Computed values

crystal & symmetry & theory & width of the clear window above the lowest plasmon [eV] & width of the hyperbolic range of photon energy [eV] & chroma C* & lightness L* & redness a* & yellowness b* \\
\hline
niobium tetratelluride (NbTe$_4$) & P4/mcc, tetragonal & r2SCAN+rVV10 & 0.16 & 0.01 & 1 & 71.7 & -1 & -1 \\
tantalum disulfide (TaS$_2$) & P$\bar{6}$m2, hexagonal & r2SCAN+rVV10 & 0.71 & 0.46 & 4 & 59 & -1 & -3 \\
Cu$_9$S$_5$ (copper sulfide) & R$\bar{3}$m, rhombohedral & r2SCAN+rVV10 & 0.00 & 0.17 & 6 & 63 & -3 & 5 \\
Sr2Y3Te6 & C2/m & r2SCAN+rVV10 & 1.46 & 0.04 & 13 & 56 & -1 & -13 \\
LaSc$_2$S$_4$ (lanthanum scandium sulfide) & Cmcm, orthorhombic & r2SCAN & 0.00 & 0.23 & 11 & 48 & -3 & -11 \\
La$_3$Ta$_2$N$_6$ (lanthanum tantalum nitride) & I4/mmm, tetragonal & r2SCAN & 0.99 & 0.77 & 7 & 59.3 & -7 & -1 \\
CaNbO3 & Pnma & r2SCAN & 2.73 & 0.00 & 58 & 39 & 53 & 22 \\
Sc2HfN3 & Immm & r2SCAN & 0.75 & 0.00 & 70 & 46 & 70 & 3 \\